First-principles data

EAM (force field) run on CoAg intermetallic (P6̄m2), -3% biaxial strain in the (11-20) plane finished: E_strained − E_unstrained = 14.55 meV/atom, ⟨σ_∥⟩ (tension positive) = -5.082 GPa